Calculated properties

Task: estimate the PET-OMat-S (machine-learned potential) result for AlGaSnBi2 (space group #119).
Answer: energy relative to the P4/nmm order -0.190 meV/atom

Q: What does TM give for PtSiGe (space group #82) (remark: doubtful: it includes the strain energy of another functional's geometry)?
A: The energy relative to the P4/nmm order is 15.76 meV/atom.

Task: estimate the PET-OMAD-S (machine-learned potential) result for In2AsP (space group #123).
Answer: energy relative to the P4/nmm order 6.567 meV/atom